Calculated properties

Y4Ir3Ge (Pmm2) by r²SCAN → volume-normalized absorption cross section of a small nanosphere in water (400–700 nm) 14 μm²/μm³, volume-normalized absorption cross section of a small nanosphere in water (700–1350 nm) 4.1 μm²/μm³
Mg6In2N (Fm-3m) by r²SCAN → imaginary part of the interband dielectric function at 0.5 eV 107, imaginary part of the interband dielectric function at 0.75 eV 45, imaginary part of the interband dielectric function at 1 eV 23, imaginary part of the interband dielectric function at 1.25 eV 11, imaginary part of the interband dielectric function at 1.5 eV 13, imaginary part of the interband dielectric function at 2 eV 19
BaCuO2 (P3_121, #152) by r²SCAN+U → site-resolved magnetic moment (Cu) 0.60 μ_B, site-resolved magnetic moment (O) 0.17 μ_B
Zr3PN (Cmcm, #63) by r²SCAN → elastic constant C44 90.8 GPa, elastic constant C55 129 GPa, elastic constant C66 140 GPa
Y4In3Ga (P4/mmm, #123) by r²SCAN → imaginary part of the interband dielectric function at 3 eV 12, imaginary part of the interband dielectric function at 5 eV 5.6
Li3Ba2NbN4 (C2/c, #15) by r²SCAN shifted to the HSE06 gap → refractive index in the long-wavelength limit 2.35, electronic part of the relative permittivity (εel) 5.50, index of refraction at 589 nm 2.47, double refraction at long wavelengths 0.048, birefringence at 589 nm 0.058, Abbe number 14
Mg6PdZn (I4/mmm) by r²SCAN → real part of the dielectric constant at a wavelength of 633 nm -26, optical dielectric constant (imaginary part, 633 nm) 20
LiCa2NpN4 (I4/mmm, #139) by r²SCAN → energy separation ΔE to the next valence band 0.67 eV